compound & symmetry & system & theory & remark & result \\
\hline
orthorhombic Zn$_3$AuSr$_4$ & Pmm2 & neutral zinc monovacancy (VZn) (site 3 of 3), 32-atom cell, from the pure elements & SCAN+rVV10 & doubtful: it includes the strain energy of another functional's geometry & formation enthalpy 0.74 eV \\
hexagonal SrKSb & P6$_3$/mmc & (10$\bar{1}$0)-oriented surface, 20.0 Å film & r2SCAN meta-GGA & - & mean NN distance 3.351 angstrom; vertical distance between the film's topmost and bottommost nuclei 18.50 angstrom; minimum interatomic distance 3.238 angstrom \\
orthorhombic Rh$_2$Ge & Pnma & (100)-oriented surface, 10.8 Å film & DFT (PBEsol) & - & electron work function 4.62 eV \\
FeReP & - & slab cut parallel to the (010) plane, about 8 Å thick, with Cr for the outermost Fe & r2SCAN meta-GGA & doubtful & electron work function 4.42 eV \\
Pd3Te2Se2 & Cm & - & r2SCAN+SOC & doubtful: it includes the strain energy of another functional's geometry & heat of formation -0.32 eV/atom \\
monoclinic Rh$_3$W & C2/m & - & DFT (PBEsol) & - & density of states N(E) averaged over approximately E$_F$ ± 0.4 eV 0.724 states/eV per atom \\
cubic VCoBa$_2$O$_6$ & Fm$\bar{3}$m & - & DFT (PBEsol) & doubtful: the run may have ended in a false, metastable or unconverged electronic or spin state & single-crystal elastic constant C44 114.1 GPa; Γ-point frequency of the computational cell's topmost phonon branch 621.7 cm-1; maximum atom-resolved spin moment 2.305 μ_B \\
AgCdGaTe3 & Cm & (010) surface, 6.7 Å film & DFT (PBEsol) & - & EA 4.08 eV \\